With HSE06, we obtain for Y2ZnAl [P4/mmm] an average DOS within approximately ±0.2 eV of the Fermi level of 0.463 states/eV per atom and a mean Fermi speed of 4.683 10⁵ m/s.

Calculations on cubic Sc6Ga2N [Fm-3m] with OFR2 yield an average DOS within approximately ±0.2 eV of the Fermi level of 0.933 states/eV per atom.

Calculations on monoclinic V4CN3 [P2/m] (using the Nb4CN3 cell parameters) with HSE06 yield an average DOS within approximately ±0.2 eV of the Fermi level of 0.367 states/eV per atom.

Calculations on NiAu3 [I4/mmm] with vdW-DF-C09 yield an average DOS within approximately ±0.2 eV of the Fermi level of 0.576 states/eV per atom and a relative total energy (P4/mmm phase taken as zero) of 55.30 meV/atom.

Calculations on cubic BaWF6 [Fm-3m] with r2SCAN (remark: doubtful: the average over energy may be far from the value at the Fermi level itself, and can even change the other way) yield an average DOS within approximately ±0.2 eV of the Fermi level of 1.965 states/eV per atom.

Calculations on 1T-titanium ditelluride (uniaxially strained by +0.5% along [1-100]) with r²SCAN+D3(BJ) yield an average DOS within approximately ±0.2 eV of the Fermi level of 0.428 states/eV per atom, a mean Fermi speed of 3.961 10⁵ m/s, a ΔE vs. the undeformed cell of 0.110 meV/atom and a stress along the uniaxial loading direction (positive for tension) of 0.354 GPa.

With r²SCAN+SOC, we obtain for trigonal Ta3RuVN5 [P3m1] an average DOS within approximately ±0.2 eV of the Fermi level of 0.400 states/eV per atom.

With rev-vdW-DF2, we obtain for tetragonal W2Al [I4/mmm] (using the V2Al cell parameters) an average DOS within approximately ±0.2 eV of the Fermi level of 0.821 states/eV per atom and a mean Fermi speed of 3.400 10⁵ m/s.

With LDA, we obtain for Ti4CP2N [P-3m1] an average DOS within approximately ±0.2 eV of the Fermi level of 0.467 states/eV per atom.

Calculations on In2BiSe [R-3m] with HSE06 yield an average DOS within approximately ±0.2 eV of the Fermi level of 0.331 states/eV per atom and a mean Fermi speed of 10.61 10⁵ m/s.

Calculations on Hf2CrN [R-3m] with PBEsol yield an average DOS within approximately ±0.2 eV of the Fermi level of 0.745 states/eV per atom, a mean Fermi speed of 2.923 10⁵ m/s, a spin polarization near E_F of -35.28 %, a G_Hill of 82.76 GPa, a Hill-averaged Young's modulus of 212.3 GPa and an elastic stiffness coefficient c11 of 348.7 GPa.

With r²SCAN+D3(BJ), we obtain for trigonal Ti2PtS4Se2 [P3m1] an average DOS within approximately ±0.2 eV of the Fermi level of 0.136 states/eV per atom.

Calculations on trigonal V4Ga2CN [P-3m1] with HSE06 (remark: doubtful: the average over energy may be far from the value at the Fermi level itself, and can even change the other way) yield an average DOS within approximately ±0.2 eV of the Fermi level of 0.382 states/eV per atom.

Calculations on monoclinic Ca2N2H [C2/c] with r2SCAN yield an average DOS within approximately ±0.2 eV of the Fermi level of 0.299 states/eV per atom.

Calculations on tetragonal CaYPt2 [P4/mmm] with r²SCAN+rVV10 yield an average DOS within approximately ±0.2 eV of the Fermi level of 0.402 states/eV per atom and a mean Fermi speed of 7.455 10⁵ m/s.

Calculations on AuIn2 [P4/mmm] with r2SCAN yield an average DOS within approximately ±0.2 eV of the Fermi level of 0.329 states/eV per atom, an isotropically averaged Drude plasma energy of 6.905 eV, an in-plane Drude plasma frequency of 7.149 eV, a bare c-axis plasma frequency ω_p,c of 6.390 eV, a ⟨ρλ⟩ (orientational average) of 12.38 10⁻¹⁶ Ω m² and an in-plane ρ_0 × λ (⊥ c) of 11.84 10⁻¹⁶ Ω m².

Calculations on trigonal Hf6N2O [P-31m] (using the Ti6N2O cell parameters) with r2SCAN yield an average DOS within approximately ±0.2 eV of the Fermi level of 0.554 states/eV per atom.

With LDA+U, we obtain for orthorhombic SrEuIr4Ge4 [Cmmm] an average DOS within approximately ±0.2 eV of the Fermi level of 0.296 states/eV per atom, a spin polarization near E_F of 7.70 % and a maximum local spin moment of 6.715 Bohr magnetons.

With HSE06, we obtain for tetragonal Cu2PdZn4 [I4/mmm] (using the Ir2PdZn4 cell parameters) an average DOS within approximately ±0.2 eV of the Fermi level of 0.272 states/eV per atom.

Calculations on rhombohedral InB4N2As3 [R3m] with LDA yield an average DOS within approximately ±0.2 eV of the Fermi level of 0.132 states/eV per atom.

With WC+SOC, we obtain for tetragonal Sc2S [P4/nmm] an average DOS within approximately ±0.2 eV of the Fermi level of 0.843 states/eV per atom.

With HSE06, we obtain for rhombohedral BaCuNiGa [R3m] (using the BaIrNiGa cell parameters) an average DOS within approximately ±0.2 eV of the Fermi level of 0.578 states/eV per atom and a mean Fermi speed of 4.946 10⁵ m/s.

With v2-sregTM, we obtain for hexagonal TiIrGe [P-6m2] (uniaxially strained by -1.5% along [0001]) an average DOS within approximately ±0.2 eV of the Fermi level of 0.635 states/eV per atom and a mean Fermi speed of 4.458 10⁵ m/s.

Calculations on tetragonal CaLa2PtN [P4/mmm] with revTPSS yield an average DOS within approximately ±0.2 eV of the Fermi level of 0.879 states/eV per atom.

With PBEsol+SOC, we obtain for tetragonal DyIrSi3 [I4mm] (uniaxially strained by +2% along [100]) an average DOS within approximately ±0.2 eV of the Fermi level of 1.572 states/eV per atom, a maximum local spin moment of 4.497 Bohr magnetons and a maximum magnitude of the site-projected orbital moment of 2.828 Bohr magnetons. When unstrained DyIrSi3 (I4mm) is measured, the ordered moment is 8.7 μB (for Dy, average moment, incommensurate modulated structure, 161Dy Mossbauer).

Calculations on orthorhombic Ta4Pd5Au [Cmmm] with rev-vdW-DF2 yield an average DOS within approximately ±0.2 eV of the Fermi level of 0.621 states/eV per atom.

With PBEsol, we obtain for hexagonal Y3IrCu2Al3 [P-62m] an average DOS within approximately ±0.2 eV of the Fermi level of 0.825 states/eV per atom, a G_Hill of 36.46 GPa, a Hill-averaged Young's modulus of 97.37 GPa, an elastic stiffness coefficient c11 of 141.9 GPa, an elastic stiffness coefficient c12 of 63.83 GPa and an elastic stiffness coefficient c13 of 88.61 GPa.

With BLYP, we obtain for Nb6VAl [Cmmm] an average DOS within approximately ±0.2 eV of the Fermi level of 1.107 states/eV per atom.

With PBEsol, we obtain for tetragonal Ag2ZnPbTe4 [I-42m] (external pressure of 1 GPa) an average DOS within approximately ±0.2 eV of the Fermi level of 0.339 states/eV per atom.

Calculations on orthorhombic TaNb3CN [Imm2] with HSEsol+SOC yield an average DOS within approximately ±0.2 eV of the Fermi level of 0.585 states/eV per atom.

Calculations on LaZnPN [R3m] with HSE06 yield an average DOS within approximately ±0.2 eV of the Fermi level of 0.605 states/eV per atom and a mean Fermi speed of 3.323 10⁵ m/s.

With PBEsol, we obtain for ZrGeSb [P4/nmm] (+1% uniaxial strain along [001]) an average DOS within approximately ±0.2 eV of the Fermi level of 0.332 states/eV per atom, a ΔE vs. the undeformed cell of 1.264 meV/atom and a stress along the uniaxial loading direction (positive for tension) of 1.861 GPa.